Simulation summary

Compound & System & Functional & Remark & Result \\
\hline
t-ZrO2:Mg (P42/nmc) with 6.25% Mg on the cation sublattice and 3.12% charge-compensating V_O on the O sublattice & epitaxially strained to the (001) plane of the polar phase at +2% biaxial strain, in its own lowest-energy orientation, single Zr30Mg2O62 SQS & HSE06 on r²SCAN+rVV10 geometries & not checked against measurements; the tetragonal cell is distorted, and is tetragonal only on average & computed VBM–CBM gap (counting any defect levels) 5.49 eV \\
In-Ga-O in the amorphous phase (In:Ga at. ratio 1:2) & O atom (bonded to 1 In and 2 Ga; 3.36 Å from the defect) at interstitial H (charge +1; as a hydroxyl; nearest metals Ga at 2.5 Å, Ga at 2.6 Å, In at 2.7 Å, Ga at 2.7 Å and In at 2.9 Å) & r2SCAN & such values missed their lab check; a learned potential made the glass; includes a lasting rearrangement of the glass & NQCC C_Q for ¹⁷O 5.31 MHz; asymmetry parameter η of the electric field gradient tensor 0.25 \\
reaction MoCp2Cl2* + Al* → MoCp2Cl* + AlCl* on Mo(110) & - & harmonic transition-state theory on rev-vdW-DF2 & this method missed its lab check on barriers; further bonds break past the saddle & log10 of the forward rate constant in site⁻¹ s⁻¹ at 200 °C and unit coverages 12.3; log10 of the forward rate constant in site⁻¹ s⁻¹ at 300 °C and unit coverages 12.5; log10 of the forward rate constant in site⁻¹ s⁻¹ at 400 °C and unit coverages 12.6; log10 of the backward rate constant in site⁻¹ s⁻¹ at 300 °C and unit coverages -13.7 \\
InGaZnO4 in a low-density amorphous state at 5.53 g/cm³ & Ga atom (bonded to 4 O; 3.66 Å from the defect) (the higher in coupling of 2 such) at an O vacancy holding one H (charge +1; as H on metal; the missing O was bonded to 3 Ga and 1 Zn; nearest metals Ga at 2.1 Å, Zn at 2.2 Å, Ga at 2.4 Å, Ga at 2.5 Å and Ga at 3.1 Å) & HSE06 on r²SCAN geometries & such values missed their lab check; a learned potential made the glass; the structure isn't a minimum in HSE06 & ⁷¹Ga quadrupolar coupling constant C_Q -17.7 MHz \\
Si0.5Ge0.5(100)-(2×1), with one H on each dimer atom & etch step (*Si)2(*SiH)Ge(OH) + H2O(g) → (*Si)(*SiH)Ge(OH)2 + *SiH (H2O breaking the Ge-Si back bond), at the Ge that starts bonded to O at 1.81, Si at 2.40, Si at 2.42 and Si at 2.46 Å, whose 2.42 Å bond breaks, 1.22 nm² cell & RPBE//r²SCAN+rVV10 & not checked against measurements; one random arrangement of the alloy & energy change on adsorption of the intact reactant (negative if bound) -0.01 eV; energy change on forming the product from the separated reactants 0.73 eV \\
SiF2/α-quartz SiO2(0001), geminal silanol density 9.7 nm⁻² & associative (non-dissociative) adsorption at 0.70 nm⁻² & rev-vdW-DF2//r²SCAN+rVV10 & the same calculation in r2SCAN+rVV10 missed its lab check & E_ad (negative values indicate attraction to the surface) -0.54 eV \\
the reaction SiI2CH3* → CH3* + SiI2* on Si-terminated C54-TiSi2(111) & - & optB88-vdW//rev-vdW-DF2 & not checked against measurements & ΔE of reaction with adsorbates at infinite separation 0.37 eV \\
amorphous HfO2 surface bearing 6.7 OH groups per nm² & HfI4 adsorbed on a full inhibitor layer of trimethoxy(propyl)silane (bound by Si(nPr)(OMe)3 + H* → SiC5H13O2* + CH4O; 2.5 per nm²), surface cell area 1.19 nm² & transition-state theory on r²SCAN+rVV10 & not checked against measurements; one patch of a glass that a learned potential made; with estimated vibrations & log10(k_des/s⁻¹) for molecular desorption at 150 °C 12.7 \\